compound; symmetry; theory; theoretical electronic band gap [eV]
S3O7; P1; HSE06 hybrid DFT; 4.84